{"compound": "gaseous Mg(iPr-amd)", "system": "name: (N,N'-diisopropylacetamidinato)magnesium", "method": "binary-encounter-Bethe (BEB) theory on Hartree-Fock orbitals with an ωB97M-V threshold", "remark": "not checked against measurements", "total electron impact ionisation cross-section at 8 eV [Å²]": 1.20, "total electron impact ionisation cross-section at 10 eV [Å²]": 2.22, "total electron impact ionisation cross-section at 12 eV [Å²]": 3.15, "total electron impact ionisation cross-section at 15 eV [Å²]": 5.37, "total electron impact ionisation cross-section at 20 eV [Å²]": 10.9, "total electron impact ionisation cross-section at 30 eV [Å²]": 19.1}
{"compound": "gaseous SiMe2(NHtBu)", "system": "name: (tert-butylamido)dimethylsilicon", "method": "binary-encounter-Bethe (BEB) theory on Hartree-Fock orbitals with an ωB97M-V threshold", "remark": "not checked against measurements", "total electron impact ionisation cross-section at 8 eV [Å²]": 0.363, "total electron impact ionisation cross-section at 10 eV [Å²]": 0.782, "total electron impact ionisation cross-section at 12 eV [Å²]": 1.32, "total electron impact ionisation cross-section at 15 eV [Å²]": 2.95, "total electron impact ionisation cross-section at 20 eV [Å²]": 7.82, "total electron impact ionisation cross-section at 30 eV [Å²]": 15.0}
{"compound": "gaseous CoCp(C2H4)2", "system": "name: (cyclopentadienyl)bis(ethylene)cobalt", "method": "binary-encounter-Bethe (BEB) theory on Hartree-Fock orbitals with an ωB97M-V threshold", "remark": "not checked against measurements; Hartree-Fock's electronic state may differ from DFT's", "total electron impact ionisation cross-section at 8 eV [Å²]": 0.253, "total electron impact ionisation cross-section at 10 eV [Å²]": 0.813, "total electron impact ionisation cross-section at 12 eV [Å²]": 1.84, "total electron impact ionisation cross-section at 15 eV [Å²]": 3.82, "total electron impact ionisation cross-section at 20 eV [Å²]": 8.29, "total electron impact ionisation cross-section at 30 eV [Å²]": 15.5}
{"compound": "gaseous SiH(NHtBu)2", "system": "name: bis(tert-butylamido)hydridosilicon", "method": "binary-encounter-Bethe (BEB) theory on Hartree-Fock orbitals with an ωB97M-V threshold", "remark": "not checked against measurements", "total electron impact ionisation cross-section at 8 eV [Å²]": 0.311, "total electron impact ionisation cross-section at 10 eV [Å²]": 0.711, "total electron impact ionisation cross-section at 12 eV [Å²]": 1.41, "total electron impact ionisation cross-section at 15 eV [Å²]": 3.57, "total electron impact ionisation cross-section at 20 eV [Å²]": 9.76, "total electron impact ionisation cross-section at 30 eV [Å²]": 19.2}
{"compound": "gaseous AlMeBr", "system": "name: bromo(methyl)aluminium", "method": "binary-encounter-Bethe (BEB) theory on Hartree-Fock orbitals with an ωB97M-V threshold", "remark": "not checked against measurements", "total electron impact ionisation cross-section at 8 eV [Å²]": 0.0708, "total electron impact ionisation cross-section at 10 eV [Å²]": 0.469, "total electron impact ionisation cross-section at 12 eV [Å²]": 1.03, "total electron impact ionisation cross-section at 15 eV [Å²]": 2.57, "total electron impact ionisation cross-section at 20 eV [Å²]": 5.30, "total electron impact ionisation cross-section at 30 eV [Å²]": 8.39}
{"compound": "gaseous Ru(CO)3(NCMe)", "system": "name: (acetonitrile)tricarbonylruthenium", "method": "binary-encounter-Bethe (BEB) theory on Hartree-Fock orbitals with an ωB97M-V threshold", "remark": "not checked against measurements; Hartree-Fock's electronic state may differ from DFT's", "total electron impact ionisation cross-section at 8 eV [Å²]": 0.166, "total electron impact ionisation cross-section at 10 eV [Å²]": 0.895, "total electron impact ionisation cross-section at 12 eV [Å²]": 1.90, "total electron impact ionisation cross-section at 15 eV [Å²]": 3.26, "total electron impact ionisation cross-section at 20 eV [Å²]": 6.41, "total electron impact ionisation cross-section at 30 eV [Å²]": 12.4}
{"compound": "gaseous RuCp(CO)2", "system": "name: dicarbonyl(cyclopentadienyl)ruthenium", "method": "binary-encounter-Bethe (BEB) theory on Hartree-Fock orbitals with an ωB97M-V threshold", "remark": "not checked against measurements; Hartree-Fock's electronic state may differ from DFT's", "total electron impact ionisation cross-section at 8 eV [Å²]": 0.106, "total electron impact ionisation cross-section at 10 eV [Å²]": 0.502, "total electron impact ionisation cross-section at 12 eV [Å²]": 1.39, "total electron impact ionisation cross-section at 15 eV [Å²]": 3.02, "total electron impact ionisation cross-section at 20 eV [Å²]": 6.61, "total electron impact ionisation cross-section at 30 eV [Å²]": 12.9}
{"compound": "gaseous Au(PF3)", "system": "name: (trifluorophosphine)gold", "method": "binary-encounter-Bethe (BEB) theory on Hartree-Fock orbitals with an ωB97M-V threshold", "remark": "not checked against measurements; Hartree-Fock's electronic state may differ from DFT's", "total electron impact ionisation cross-section at 8 eV [Å²]": 0.137, "total electron impact ionisation cross-section at 10 eV [Å²]": 0.534, "total electron impact ionisation cross-section at 12 eV [Å²]": 0.892, "total electron impact ionisation cross-section at 15 eV [Å²]": 1.73, "total electron impact ionisation cross-section at 20 eV [Å²]": 3.32, "total electron impact ionisation cross-section at 30 eV [Å²]": 6.28}
{"compound": "gaseous SbI2", "system": "name: antimony diiodide", "method": "binary-encounter-Bethe (BEB) theory on Hartree-Fock orbitals with an ωB97M-V threshold", "remark": "not checked against measurements", "total electron impact ionisation cross-section at 8 eV [Å²]": 0.0197, "total electron impact ionisation cross-section at 10 eV [Å²]": 0.428, "total electron impact ionisation cross-section at 12 eV [Å²]": 2.05, "total electron impact ionisation cross-section at 15 eV [Å²]": 5.27, "total electron impact ionisation cross-section at 20 eV [Å²]": 9.20, "total electron impact ionisation cross-section at 30 eV [Å²]": 13.3}
{"compound": "gaseous Fe(allyl)2", "system": "name: bis(allyl)iron", "method": "binary-encounter-Bethe (BEB) theory on Hartree-Fock orbitals with an ωB97M-V threshold", "remark": "not checked against measurements; Hartree-Fock's electronic state may differ from DFT's", "total electron impact ionisation cross-section at 8 eV [Å²]": 0.152, "total electron impact ionisation cross-section at 10 eV [Å²]": 0.731, "total electron impact ionisation cross-section at 12 eV [Å²]": 1.53, "total electron impact ionisation cross-section at 15 eV [Å²]": 3.11, "total electron impact ionisation cross-section at 20 eV [Å²]": 6.53, "total electron impact ionisation cross-section at 30 eV [Å²]": 11.8}
{"compound": "gaseous CaBr", "system": "name: calcium monobromide", "method": "binary-encounter-Bethe (BEB) theory on Hartree-Fock orbitals with an ωB97M-V threshold", "remark": "not checked against measurements", "total electron impact ionisation cross-section at 8 eV [Å²]": 1.25, "total electron impact ionisation cross-section at 10 eV [Å²]": 2.16, "total electron impact ionisation cross-section at 12 eV [Å²]": 3.48, "total electron impact ionisation cross-section at 15 eV [Å²]": 5.40, "total electron impact ionisation cross-section at 20 eV [Å²]": 7.42, "total electron impact ionisation cross-section at 30 eV [Å²]": 9.09}
{"compound": "gaseous Ru(dmbd)(CO)2", "system": "name: dicarbonyl(2,3-dimethylbutadiene)ruthenium", "method": "binary-encounter-Bethe (BEB) theory on Hartree-Fock orbitals with an ωB97M-V threshold", "remark": "not checked against measurements; Hartree-Fock's electronic state may differ from DFT's", "total electron impact ionisation cross-section at 8 eV [Å²]": 0.0348, "total electron impact ionisation cross-section at 10 eV [Å²]": 0.458, "total electron impact ionisation cross-section at 12 eV [Å²]": 1.47, "total electron impact ionisation cross-section at 15 eV [Å²]": 3.42, "total electron impact ionisation cross-section at 20 eV [Å²]": 8.06, "total electron impact ionisation cross-section at 30 eV [Å²]": 15.8}
{"compound": "gaseous TaBr2", "system": "name: tantalum dibromide", "method": "binary-encounter-Bethe (BEB) theory on Hartree-Fock orbitals with an ωB97M-V threshold", "remark": "not checked against measurements; Hartree-Fock's electronic state may differ from DFT's; a ground state's spin is unsure", "total electron impact ionisation cross-section at 8 eV [Å²]": 0.0276, "total electron impact ionisation cross-section at 10 eV [Å²]": 0.724, "total electron impact ionisation cross-section at 12 eV [Å²]": 1.45, "total electron impact ionisation cross-section at 15 eV [Å²]": 4.00, "total electron impact ionisation cross-section at 20 eV [Å²]": 7.53, "total electron impact ionisation cross-section at 30 eV [Å²]": 11.3}
{"compound": "gaseous GaMe(NMe2)2", "system": "name: bis(dimethylamido)(methyl)gallium", "method": "binary-encounter-Bethe (BEB) theory on Hartree-Fock orbitals with an ωB97M-V threshold", "remark": "not checked against measurements", "total electron impact ionisation cross-section at 8 eV [Å²]": 0.0711, "total electron impact ionisation cross-section at 10 eV [Å²]": 0.554, "total electron impact ionisation cross-section at 12 eV [Å²]": 1.27, "total electron impact ionisation cross-section at 15 eV [Å²]": 2.91, "total electron impact ionisation cross-section at 20 eV [Å²]": 7.40, "total electron impact ionisation cross-section at 30 eV [Å²]": 14.2}
{"compound": "gaseous SiH2(OMe)", "system": "name: dihydrido(methoxo)silicon", "method": "binary-encounter-Bethe (BEB) theory on Hartree-Fock orbitals with an ωB97M-V threshold", "remark": "not checked against measurements", "total electron impact ionisation cross-section at 8 eV [Å²]": 0.00723, "total electron impact ionisation cross-section at 10 eV [Å²]": 0.315, "total electron impact ionisation cross-section at 12 eV [Å²]": 0.593, "total electron impact ionisation cross-section at 15 eV [Å²]": 1.31, "total electron impact ionisation cross-section at 20 eV [Å²]": 2.92, "total electron impact ionisation cross-section at 30 eV [Å²]": 5.53}
{"compound": "gaseous Mg(EtCp)", "system": "name: (ethylcyclopentadienyl)magnesium", "method": "binary-encounter-Bethe (BEB) theory on Hartree-Fock orbitals with an ωB97M-V threshold", "remark": "not checked against measurements", "total electron impact ionisation cross-section at 8 eV [Å²]": 0.635, "total electron impact ionisation cross-section at 10 eV [Å²]": 1.96, "total electron impact ionisation cross-section at 12 eV [Å²]": 3.31, "total electron impact ionisation cross-section at 15 eV [Å²]": 5.25, "total electron impact ionisation cross-section at 20 eV [Å²]": 9.17, "total electron impact ionisation cross-section at 30 eV [Å²]": 14.6}
{"compound": "gaseous HtBu-amd", "system": "name: N,N'-di-tert-butylacetamidine", "method": "binary-encounter-Bethe (BEB) theory on Hartree-Fock orbitals with an ωB97M-V threshold", "remark": "not checked against measurements", "total electron impact ionisation cross-section at 8 eV [Å²]": 0.0254, "total electron impact ionisation cross-section at 10 eV [Å²]": 0.423, "total electron impact ionisation cross-section at 12 eV [Å²]": 1.01, "total electron impact ionisation cross-section at 15 eV [Å²]": 3.12, "total electron impact ionisation cross-section at 20 eV [Å²]": 9.44, "total electron impact ionisation cross-section at 30 eV [Å²]": 19.2}
{"compound": "gaseous Sn(NEtMe)3", "system": "name: tris(ethylmethylamido)tin", "method": "binary-encounter-Bethe (BEB) theory on Hartree-Fock orbitals with an ωB97M-V threshold", "remark": "not checked against measurements", "total electron impact ionisation cross-section at 8 eV [Å²]": 0.230, "total electron impact ionisation cross-section at 10 eV [Å²]": 0.890, "total electron impact ionisation cross-section at 12 eV [Å²]": 2.03, "total electron impact ionisation cross-section at 15 eV [Å²]": 4.80, "total electron impact ionisation cross-section at 20 eV [Å²]": 12.1, "total electron impact ionisation cross-section at 30 eV [Å²]": 23.3}
{"compound": "gaseous Al(MeCp)Me2", "system": "name: dimethyl(methylcyclopentadienyl)aluminium", "method": "binary-encounter-Bethe (BEB) theory on Hartree-Fock orbitals with an ωB97M-V threshold", "remark": "not checked against measurements", "total electron impact ionisation cross-section at 8 eV [Å²]": 0.0104, "total electron impact ionisation cross-section at 10 eV [Å²]": 0.566, "total electron impact ionisation cross-section at 12 eV [Å²]": 1.54, "total electron impact ionisation cross-section at 15 eV [Å²]": 3.57, "total electron impact ionisation cross-section at 20 eV [Å²]": 8.46, "total electron impact ionisation cross-section at 30 eV [Å²]": 15.5}
{"compound": "gaseous Si(NMe2)2(OEt)", "system": "name: bis(dimethylamido)(ethoxo)silicon", "method": "binary-encounter-Bethe (BEB) theory on Hartree-Fock orbitals with an ωB97M-V threshold", "remark": "not checked against measurements", "total electron impact ionisation cross-section at 8 eV [Å²]": 0.242, "total electron impact ionisation cross-section at 10 eV [Å²]": 0.659, "total electron impact ionisation cross-section at 12 eV [Å²]": 1.41, "total electron impact ionisation cross-section at 15 eV [Å²]": 3.17, "total electron impact ionisation cross-section at 20 eV [Å²]": 8.19, "total electron impact ionisation cross-section at 30 eV [Å²]": 16.2}
{"compound": "gaseous GaCl2(NH3)", "system": "name: amminedichlorogallium", "method": "binary-encounter-Bethe (BEB) theory on Hartree-Fock orbitals with an ωB97M-V threshold", "remark": "not checked against measurements", "total electron impact ionisation cross-section at 8 eV [Å²]": 0.00142, "total electron impact ionisation cross-section at 10 eV [Å²]": 0.273, "total electron impact ionisation cross-section at 12 eV [Å²]": 0.595, "total electron impact ionisation cross-section at 15 eV [Å²]": 2.32, "total electron impact ionisation cross-section at 20 eV [Å²]": 5.09, "total electron impact ionisation cross-section at 30 eV [Å²]": 8.82}
{"compound": "gaseous Si(OtBu)3", "system": "name: tris(tert-butoxo)silicon", "method": "binary-encounter-Bethe (BEB) theory on Hartree-Fock orbitals with an ωB97M-V threshold", "remark": "not checked against measurements", "total electron impact ionisation cross-section at 8 eV [Å²]": 0.198, "total electron impact ionisation cross-section at 10 eV [Å²]": 0.512, "total electron impact ionisation cross-section at 12 eV [Å²]": 0.825, "total electron impact ionisation cross-section at 15 eV [Å²]": 3.08, "total electron impact ionisation cross-section at 20 eV [Å²]": 10.9, "total electron impact ionisation cross-section at 30 eV [Å²]": 23.4}
{"compound": "gaseous AlMe(NHtBu)", "system": "name: (tert-butylamido)(methyl)aluminium", "method": "binary-encounter-Bethe (BEB) theory on Hartree-Fock orbitals with an ωB97M-V threshold", "remark": "not checked against measurements", "total electron impact ionisation cross-section at 8 eV [Å²]": 0.292, "total electron impact ionisation cross-section at 10 eV [Å²]": 0.797, "total electron impact ionisation cross-section at 12 eV [Å²]": 1.49, "total electron impact ionisation cross-section at 15 eV [Å²]": 3.16, "total electron impact ionisation cross-section at 20 eV [Å²]": 7.42, "total electron impact ionisation cross-section at 30 eV [Å²]": 13.5}
{"compound": "gaseous Zn(dmae)", "system": "name: (2-dimethylaminoethoxo)zinc", "method": "binary-encounter-Bethe (BEB) theory on Hartree-Fock orbitals with an ωB97M-V threshold", "remark": "not checked against measurements", "total electron impact ionisation cross-section at 8 eV [Å²]": 0.236, "total electron impact ionisation cross-section at 10 eV [Å²]": 0.663, "total electron impact ionisation cross-section at 12 eV [Å²]": 1.29, "total electron impact ionisation cross-section at 15 eV [Å²]": 2.51, "total electron impact ionisation cross-section at 20 eV [Å²]": 5.50, "total electron impact ionisation cross-section at 30 eV [Å²]": 10.4}